First-principles data

An O atom (of a hydroxyl; neighbours Zn at 1.95 Å (which has 4 O), Zn at 2.11 Å (5 O), In at 2.35 Å (5 O); H at 0.972 Å; 0.97 Å from the defect) at interstitial H (charge -1; as a hydroxyl; nearest metals Zn at 2.4 Å, Zn at 2.5 Å, In at 2.7 Å, In at 2.8 Å and Ga at 3.2 Å) in a-InGaZnO4 model prepared by cooling at 270 K/ps was studied in LAK ΔSCF on r2SCAN geometries (remark: a learned potential made the glass; metals trap two of the electrons, and in HSE06 such forms are almost never as stable as charge +1; without the cell's charged background, about 0.2 eV higher per unit of positive charge), where its O 1s chemical shift in binding energy, referenced to the average of all O sites in the defect-free film equals 1.52 eV.